{"formula": "Mg4Pd5Sn4", "sg": "P-43m", "case": "(111)-oriented surface", "xc": "PBEsol", "surface energy γ [J m-2]": 0.98}
{"formula": "Nb3W", "sg": "Immm", "case": "(010)-oriented surface", "xc": "r2SCAN", "surface energy γ [J m-2]": 2.52}
{"formula": "GaAs5", "sg": "Pbam", "case": "(110)-oriented surface", "xc": "r2SCAN+rVV10", "surface energy γ [J m-2]": 0.39}
{"formula": "Pd4S", "sg": "P-421c", "case": "(100) surface", "xc": "r2SCAN", "surface energy γ [J m-2]": 1.24}
{"formula": "CaNi5O10", "sg": "C2/m", "case": "(10-1)-oriented surface", "xc": "r2SCAN", "surface energy γ [J m-2]": 0.85}
{"formula": "ordered Mg0.5Hg0.25Cd0.25S", "sg": "Pmm2", "case": "(001)-oriented surface", "xc": "r2SCAN", "surface energy γ [J m-2]": 0.48}
{"formula": "Mg8Ni3Mn2O13", "sg": "P1", "case": "(103)-oriented surface", "xc": "r2SCAN", "surface energy γ [J m-2]": 1.02}
{"formula": "La3AlPo6", "sg": "Cmc21", "case": "(110) surface", "xc": "r2SCAN", "surface energy γ [J m-2]": 0.34}